Pd₇Ge₂Bi (space group I4/mmm) / r2SCAN / real part of the dielectric function at 633 nm -5.0 / imaginary part of the dielectric function at 633 nm 20